Calculated properties

| compound | case | theory | remark | result |
|---|---|---|---|---|
| (0001) surface of GaN with three quarters of the topmost gallium atoms capped by NH₂ and the remainder by NH₃ | etch step *Ga + *NH2 + HF(g) + NH3(g) → *Ga-F + NH3(g) + NH3(g) (HF turning NH2 into NH3, with NH3 as the proton's relay), simulation cell with a 1.05 nm² cross-section parallel to the surface | ωB97M-V//r²SCAN+rVV10 | not checked against measurements; the polar slab has an unscreened field | activation energy from an intermediate 1.25 eV; relative energy of the transition state, with the separated reactants as zero 0.06 eV; reverse activation energy from an intermediate 0.91 eV |
| InP(110) surface without adsorbates | reaction Ga(C2H5)3(g) → Ga(C2H5)2* + C2H5* (dissociative adsorption; Ga(C2H5)2 goes to the P atom and C2H5 to the In atom) at two top atoms that face each other across a trough (bare In and bare P), cell cross-section 1.47 nm² parallel to the surface | r²SCAN+rVV10 | this method missed its lab check on barriers | barrier height referenced to the adsorbed state 0.10 eV; ΔE‡ measured from the infinitely separated reactants -1.46 eV; backward reaction barrier 0.05 eV; overall reaction barrier, maximum energy rise from any state to a subsequent state 0.10 eV |
| a-LaAlO₃ | reaction Al-O + H2O → Al-OH + H-O of one molecule with one Al-O bond, at the bond with the lowest TS energy found | r²SCAN on r²SCAN+rVV10 geometries | barely checked against measurements; a learned potential made the glass; probably about 0.2 eV too low, to judge by coupled cluster on molecules; the search is unsure in glasses with a metal; the molecule may have easier ways to react; the attacked bond doesn't fully break; includes the molecule's move from another atom, where it may react more easily | reaction barrier measured from the molecule's most stable state beside the bond 0.05 eV |
| fluorinated (-111) facet of m-ZrO₂ carrying 18.0 F per square nanometre | ligand transfer F* + In(CH3)3 → CH3* + InF(CH3)2, which hands CH3 to a top Zr atom (originally bonded to 5 F and 3 O), simulation cell with a 1.33 nm² cross-section parallel to the surface | rev-vdW-DF2//r²SCAN+rVV10 | r2SCAN+rVV10 missed its lab check on barriers; a lower path may exist; the starting site has a lower form; the surface is metastable, as it has a lower form | E(TS) − E(adsorbed state) 0.44 eV; relative energy of the transition state, with the separated reactants as zero -0.01 eV; reverse barrier from the adsorbed products 0.20 eV |
| α-cristobalite SiO2(101) with 4.9 single silanols per nm² | reaction Sn-O-H* + ZrCl4 → Sn-O-ZrCl3* + HCl (next cycle's ligand exchange; following O-H* + SnCl4 → O-SnCl3* + HCl and then O-SnCl3* + H2O → O-SnCl2(OH)* + HCl and then O-SnCl2(OH)* + H2O → O-SnCl(OH)2* + HCl and then O-SnCl(OH)2* + H2O → O-Sn(OH)3* + HCl; the grafted Sn is bonded to one O and one OH of the surface), 1.63 nm² cell | RPBE//r²SCAN+rVV10 | r2SCAN+rVV10 missed its lab check on barriers; a lower path may exist; the starting surface has a lower form | E_act (adsorbed reactants → TS) 1.01 eV; energy of the activated complex with the isolated reactants taken as zero 0.55 eV; reverse barrier from the adsorbed products 0.05 eV; overall barrier height including desorption, max(Ej − Ei) over all states i and later states j 1.01 eV |
| adsorbate-free Rh(111) | reaction OMe* → H2C=O* + H* (ligand's decomposition on a metal; following MeOH → OMe* + H), cell cross-section 0.99 nm² parallel to the surface | RPBE//r²SCAN+rVV10 | its electronic state is in doubt; r2SCAN+rVV10's magnetism here may be an artefact | activation energy Ea 0.70 eV; backward reaction barrier 0.65 eV |
| otherwise H-covered Si(001)-2×1 with rebonded SB steps | reaction Cl* + H* → HCl(g) (recombinative desorption) at the two atoms of the upper terrace's last dimer (Ge-Cl and Ge-H), 4.73 nm² cell | rev-vdW-DF2//r²SCAN+rVV10 | r2SCAN+rVV10 missed its lab check on barriers; no saddle was found | activation energy Ea 1.85 eV |
| NH₂/NH-terminated β-Si₃N₄(0001) (6.0 NH₂ nm⁻², 6.0 NH nm⁻²) | reaction N-H* + MnCp2 → N-Mn(C5H5)* + CpH (first ligand exchange), cell cross-section 1.50 nm² parallel to the surface | r²SCAN+rVV10 | this method missed its lab check on barriers | barrier height referenced to the adsorbed state 1.27 eV; ΔE‡ measured from the infinitely separated reactants 0.42 eV; reverse barrier from the adsorbed products 0.32 eV; energetic span δE, max(Ej − Ei) with state j after state i, desorption included 1.27 eV |
| hydroxylated anatase TiO₂(001) with 4.7 terminal OH/nm² | reaction O-Ti(NEtMe)3* + H2O → O-Ti(NEtMe)2(OH)* + HNEtMe (co-reactant's ligand exchange; following O-H* + Ti(NEtMe)4 → O-Ti(NEtMe)3* + HNEtMe; the grafted Ti is bonded to one O of the surface), cell cross-section 1.28 nm² parallel to the surface | HSE06-D3(BJ)//r²SCAN+rVV10 | r2SCAN+rVV10 missed its lab check on barriers; a barrierless path may exist; a higher saddle may lie on the way; the saddle covers only a later part of the step; the starting surface has a lower form | barrier height with respect to the start of the path 0.04 eV; ΔE‡ measured from the infinitely separated reactants -0.72 eV; energetic span δE, max(Ej − Ei) with state j after state i, desorption included 0.43 eV |
| amorphous Si4O5N2 | reaction Si-O + HCl → Si-Cl + H-O of one molecule with one Si-O bond, at the bond with the lowest transition state found | r²SCAN on r²SCAN+rVV10 geometries | barely checked against measurements; a learned potential made the glass; probably about 0.2 eV too low, to judge by coupled cluster on molecules | reaction barrier measured from the molecule's most stable state beside the bond 0.53 eV |
| clean bixbyite In₂O₃(111) surface | etch step *OH + *OH → *O + H2O(g) (H2O forming from OH and a neighbouring OH; once the site has reacted with 2 HBr), computational cell spanning 1.78 nm² in the surface plane | HSE06-D3(BJ)//r²SCAN+rVV10 | not checked against measurements; the initial surface may have a lower form | reaction barrier 1.50 eV |
| Si(110) (rest of the surface covered with H) | reaction Ga(CH3)2* + H* → GaCH3* + CH4(g) (elimination from an adsorbed fragment; the group's CH3 leaves with the other site's H, and its Ga atom bonds to that site) at two bonded surface atoms (Si-Ga(CH3)2 and Si-H), calculated in a cell of 1.25 square nanometers | HSE06-D3(BJ)//r²SCAN+rVV10 with a CCSD(T) cluster correction | not checked against measurements | Ea 2.37 eV; reverse barrier from the adsorbed products 1.38 eV |
| zinc-blende ZnS(110), one H₂S per top Zn site, one third split into SH and H | reaction S-H* + ZnEt2 → S-ZnEt* + C2H6 (first ligand exchange), cell cross-section 1.22 nm² parallel to the surface | ωB97M-V//r²SCAN+rVV10 | r2SCAN+rVV10 missed its lab check on barriers; the reference surface relaxed to a lower form | barrier height referenced to the adsorbed state 0.48 eV; ΔE‡ measured from the infinitely separated reactants -0.34 eV; reverse barrier from the adsorbed products 2.25 eV; energetic span δE, max(Ej − Ei) with state j after state i, desorption included 0.48 eV |
| hydroxylated m-HfO₂(-111) (2.3 terminal OH nm⁻², 2.3 bridging OH nm⁻²) | reaction O-H* + SnBr4 → O-SnBr3* + HBr (first ligand exchange), calculated in a cell of 1.31 square nanometers | r²SCAN+rVV10 | this method missed its lab check on barriers; a lower path may exist | activation energy from an intermediate 1.16 eV; energy of the activated complex with the isolated reactants taken as zero -0.76 eV; reverse activation barrier from an intermediate 1.29 eV; overall barrier height including desorption, max(Ej − Ei) over all states i and later states j 1.53 eV |
| hydroxyl-terminated hexagonal La₂O₃(0001) with a surface OH density of 10.0 nm⁻² | reaction O-Ti(NMe2)3* + H2O → O-Ti(NMe2)2(OH)* + HNMe2 (co-reactant's ligand exchange; following O-H* + Ti(NMe2)4 → O-Ti(NMe2)3* + HNMe2; the grafted Ti is bonded to one O and one OH of the surface), cell cross-section 1.20 nm² parallel to the surface | r²SCAN+rVV10 | this method missed its lab check on barriers; the barrier may be largely the molecule's release from another site | barrier height referenced to the adsorbed state 0.17 eV; ΔE‡ measured from the infinitely separated reactants -0.57 eV; reverse barrier from the adsorbed products 0.28 eV; energetic span δE, max(Ej − Ei) with state j after state i, desorption included 0.23 eV |
| bare surface of noncrystalline Al₂O₃ | etch step SF4(g) → F (on 1 Al) + SF3 (on 1 O) (SF4 breaking its S-F bond), computational cell spanning 1.11 nm² in the surface plane | r²SCAN+rVV10 | not checked against measurements; no saddle was found; one patch of a glass that a learned potential made; the barrier from the intact adsorbed state is unknown | activation barrier with respect to the path's initial configuration 0.00 eV |
| amorphous Si2N2O with 1.7 NH2, 3.4 OH and 3.4 NH per nm² | etch step (*N)(*O)2SiF + HF(g) → (*N)(*O)SiF2 + *OH (HF breaking the Si-O back bond, with a neighbouring group of the surface as the proton's relay), at the Si that starts bonded to F at 1.59, O at 1.62, O at 1.62 and N at 1.70 Å, whose 1.62 Å bond breaks, 1.18 nm² cell | HSE06-D3(BJ)//r²SCAN+rVV10 | r2SCAN+rVV10 missed its lab check on barriers; its edge-sharing tetrahedra may be unusually reactive; one patch of a glass that a learned potential made; one site of one small amorphous model; the saddle may be that of another motion; the surface is metastable, as it has a lower form | E_act (adsorbed reactants → TS) 2.00 eV; transition-state energy minus the sum of the isolated reactant energies 1.24 eV; ΔE‡_rev 1.55 eV |
| Ge(001)-(2×1) with all other surface sites capped by H | reaction CH2CH(CH3)2* → H* + CH2C(CH3)2(g) (β-hydride elimination; the group's β H atom goes to the Ge atom that bore the alkyl) at the two atoms of one dimer (Ge-CH2CH(CH3)2 and Ge-H), cell cross-section 2.56 nm² parallel to the surface | RPBE//r²SCAN+rVV10 | not checked against measurements | activation energy Ea 2.70 eV; reverse barrier from the adsorbed products 1.97 eV |
| amorphous silicon oxycarbide with 9% C and no H (modelled as Si42C10O64) | reaction Si-O + CH3OH → Si-OCH3 + H-O of one molecule with one Si-O bond, mean over 3 typical bonds | r²SCAN on r²SCAN+rVV10 geometries | barely checked against measurements; the glass is a bond-switching model; probably about 0.2 eV too low, to judge by coupled cluster on molecules; at some sites it includes the molecule's move from another atom, where it may react more easily | reaction barrier measured from the molecule's most stable state beside the bond 2.30 eV |
| GaAs(110) terminated by one OH per top Ga and one H per top As | etch step *Ga + *AsH + HF(g) + NH3(g) → *Ga-F + *AsH-H + NH3(g) (HF splitting its H-F bond over Ga and AsH, with NH3 as the proton's relay), simulation cell with a 1.35 nm² cross-section parallel to the surface | RPBE//r²SCAN+rVV10 | not checked against measurements; the surface is metastable, as it has a lower form | E(TS) − E(adsorbed state) 1.69 eV; relative energy of the transition state, with the separated reactants as zero 0.89 eV |
| otherwise H-terminated diamond(111) | reaction BH2* → BH* + H* (decomposition of an adsorbed fragment; the group's H moves to a surface C atom that is two bonds from its site) at two neighbouring top atoms (C-BH2 and bare C), calculated in a cell of 0.88 square nanometers | HSE06-D3(BJ)//r²SCAN+rVV10 with a CCSD(T) cluster correction | r2SCAN+rVV10 missed its lab check on barriers | Ea 1.11 eV; ΔE‡_rev 1.09 eV |
| (111) CaF₂ | ligand transfer F* + Sn(acac)2 → acac* + SnF(acac), which hands acac to a top Ca atom (originally bonded to 7 F), simulation cell with a 1.52 nm² cross-section parallel to the surface | RPBE//r²SCAN+rVV10 | r2SCAN+rVV10 missed its lab check on barriers; a higher saddle may lie on the way; a lower path may exist | E(TS) − E(adsorbed state) 0.62 eV; relative energy of the transition state, with the separated reactants as zero 1.31 eV; reverse barrier from the adsorbed products 0.64 eV; highest overall barrier between any state and a later state, with the desorption step counted 1.31 eV |